Simulation summary

We ran rSCAN on WC-type MoN and found that its computed electronic band gap is 0.00 eV. In experiments on MoN (hexagonal, ordered, P63mc), the band gap is 0 eV (a metal, no gap).

When chalcopyrite CuAlS2 (I-42d) (-1% uniaxial strain along [100]) is calculated with PBE, the computed electronic band gap is 1.69 eV. When unstrained CuAlS2 (chalcopyrite, I-42d) is measured, the band gap is 3.5 eV (298 K).